Calculated properties

When a vacancy on the Rb sublattice in RbBiCr4O14 [P21/c] is calculated with DFT-HSE06 (remark: further charges may be stable), the (+1/-1) charge transition level above the VBM is 0.94 eV and the (+1/-1) charge transition level below the CBM is 2.49 eV.

We ran r²SCAN+rVV10 with HSE06 band edges on a N substitutional on S in Sb2AsS2 [C2/m] (Wyckoff 4i, at 0.4 0 0.07 in direct coordinates) and found that its (0/-1) charge transition level above the VBM is 0.00 eV and its (0/-1) charge transition level below the CBM is 0.64 eV.

We ran DFT-HSE06 on a Li substitutional on Ca in Ca4SiN4 [P21/c] (on the 4e position, fractional coordinates 0.35, 0.65, 0.23) and found that its (0/-1) charge transition level above the VBM is 0.61 eV and its (0/-1) charge transition level below the CBM is 1.85 eV.

We ran DD-RSH-CAM on a Cl substitutional on O in beta-Lu2Si2O7 (Wyckoff 8j, x = 0.24, y = 0.15, z = 0.22) and found that its (+1/-1) charge transition level above the VBM is 6.51 eV and its (+1/-1) charge transition level below the CBM is 2.03 eV.

When P on C's site in C [Fd-3m] is calculated with DFT-HSE06, the (+1/0) charge transition level above the VBM is 4.82 eV and the (+1/0) charge transition level below the CBM is 0.49 eV. Experimentally, C (diamond, Fd-3m) has a defect level below the conduction band of 600 meV (for P, shallow donor) and a defect level below the conduction band of 0.59 eV (for P, donor, approximate).

When a vacancy on the Ga sublattice in CdGaON [Pca21] is calculated with DFT-HSE06, the (+3/+1) charge transition level above the VBM is 1.17 eV, the (+3/+1) charge transition level below the CBM is 0.49 eV, the (+1/0) charge transition level above the VBM is 1.63 eV and the (+1/0) charge transition level below the CBM is 0.02 eV.

We ran DD-RSH-CAM on a Mg substitutional on Y in rock-salt YN [Fm-3m] and found that its (0/-1) charge transition level above the VBM is 0.00 eV and its (0/-1) charge transition level below the CBM is 1.09 eV.

When interstitial H in ordered Hg0.5Cd0.5O [C2/m] is calculated with DFT-HSE06 (remark: The perfect crystal gains by a distortion that a defect or a carrier set off in another calculation, so it is probably unstable at 0 K, and these numbers are for the undistorted form), the (+1/0) charge transition level above the VBM is 1.91 eV and the (+1/0) charge transition level below the CBM is 0.07 eV.

We ran r²SCAN with HSE06 band edges on a Sb substitutional on Ge in CaZrGeO5 [P-1] and found that its (+1/-1) charge transition level above the VBM is 3.37 eV and its (+1/-1) charge transition level below the CBM is 2.30 eV.

We ran r²SCAN+rVV10 with HSE06 band edges on interstitial Pb in beta-PbO [Pbcm] (remark: further charges may be stable) and found that its (+4/+3) charge transition level above the VBM is 0.48 eV, its (+4/+3) charge transition level below the CBM is 2.48 eV, its (+3/+2) charge transition level above the VBM is 0.60 eV, its (+3/+2) charge transition level below the CBM is 2.36 eV, its (+2/+1) charge transition level above the VBM is 2.06 eV and its (+2/+1) charge transition level below the CBM is 0.89 eV.

We ran DD-RSH-CAM on interstitial H in LaAuO [P4/nmm] (remark: The perfect crystal gains by a distortion that a defect or a carrier set off in another calculation, so it is probably unstable at 0 K, and these numbers are for the undistorted form) and found that its (+1/0) charge transition level above the VBM is 0.36 eV and its (+1/0) charge transition level below the CBM is 0.00 eV.

When a N-on-Ge antisite in β-Ge3N4 is calculated with DD-RSH-CAM, the (+1/0) charge transition level above the VBM is 1.21 eV, the (+1/0) charge transition level below the CBM is 3.21 eV, the (0/-1) charge transition level above the VBM is 2.52 eV, the (0/-1) charge transition level below the CBM is 1.91 eV, the (-1/-2) charge transition level above the VBM is 3.01 eV and the (-1/-2) charge transition level below the CBM is 1.42 eV.